Task: estimate the DFT-HSE06 result for Pb3Cd2S5 (lead cadmium sulfide) (#139) (biaxially strained by -0.75% in the (100) plane).
Answer: electron effective mass 0.23 mₑ

Q: What does DFT-r2SCAN give for AgCuIn2S3Te (#8) (remark: doubtful: the gap is so narrow that the bands may be inverted)?
A: The electron effective mass is 0.07 mₑ.

Task: estimate the DFT-r2SCAN result for Al4InGaP4As2 (Cm) (+4.5% uniaxial strain along [001]).
Answer: electron effective mass 0.35 mₑ

Q: What does DFT-HSE06 give for Ba4CdO5 (barium cadmium oxide) (#87)?
A: The electron effective mass is 0.40 mₑ.

Q: What does DFT-HSE06 give for Ag3NbSeTe3 (#160)?
A: The electron effective mass is 1.08 mₑ.

Q: What does DFT (LDA) give for cubic barium metatitanate (at 12 GPa)?
A: The electron effective mass is 0.52 mₑ.
Experimentally, BaTiO3 (P4mm) at ambient pressure has an electron mass of 6.5 m_e.

Q: What does DFT-PBEsol give for Hg2Mg3S4Se (#160)?
A: The electron effective mass is 0.10 mₑ.

Task: estimate the DFT (LDA) result for Ga2SeSi (#122).
Answer: electron effective mass 0.06 mₑ

Task: estimate the HSE06+D3 result for C22H24S2 (#2) (at 0.5 GPa) (remark: doubtful).
Answer: electron effective mass 3.78 mₑ

Q: What does DFT-PBEsol give for zircon-type lutetium vanadate (#141) (uniaxial strain ∥ [110]: +1%, transverse dimensions constant)?
A: The electron effective mass is 1.10 mₑ.

Q: What does DFT-PBEsol give for Cd2ZnSSe2 (Cmc21) (-1.2% uniaxial strain along [100])?
A: The electron effective mass is 0.09 mₑ.

Task: estimate the TASK result for CdHg3Se2Te2 (Cmm2) (remark: doubtful: the gap is so narrow that the bands may be inverted).
Answer: electron effective mass 0.03 mₑ

Task: estimate the DFT-r2SCAN result for MgV2O5 (Cmcm) (at 3 GPa).
Answer: electron effective mass 2.61 mₑ

Task: estimate the DFT-PBEsol result for Lu3CuO6 (lutetium copper oxide) (#2) (-1.5% strain applied along the [010] axis) (remark: doubtful: the gap is so narrow that the bands may be inverted).
Answer: electron effective mass 1.72 mₑ

Task: estimate the DFT-PBEsol result for Al2B3In3P8 (#16) (biaxially strained by +1% in the (010) plane) (remark: doubtful).
Answer: electron effective mass 0.37 mₑ

Task: estimate the DFT-HSE06 result for SnHgZn2S4 (tin mercury zinc sulfide) (#121) (biaxially strained by -2% in the (001) plane) (remark: doubtful).
Answer: electron effective mass 0.64 mₑ

Q: What does LMBJ give for AgAlLiS4Tl (#82)?
A: The electron effective mass is 0.52 mₑ.

Q: What does DFT (LDA) give for SrHOBr (P63mc)?
A: The electron effective mass is 0.34 mₑ.

Task: estimate the MS2 result for K2LiCrH6 (potassium lithium chromium hydride) (#164).
Answer: electron effective mass 1.29 mₑ

Task: estimate the HSE12s result for CSe2 (Pbcn) (remark: doubtful).
Answer: electron effective mass 1.22 mₑ

Q: What does mTASK give for Sr2CN2H2 (#164)?
A: The electron effective mass is 0.81 mₑ.

Q: What does DFT-PBEsol give for Ba2CrNbO6 (barium chromium niobium oxide) (#225) (remark: not the ground state)?
A: The electron effective mass is 0.56 mₑ.

Q: What does vdW-DF2 give for Cd4ZnS5 (cadmium zinc sulfide) (#160) (biaxially strained by +2.4% in the (0001) plane)?
A: The electron effective mass is 0.12 mₑ.

Q: What does DFT-r2SCAN give for CaO8P2Zr (#12)?
A: The electron effective mass is 1.68 mₑ.